MgZnSnO4 (space group Cm) | WC | reciprocal of the direction-averaged inverse hole effective mass: 1.808 mₑ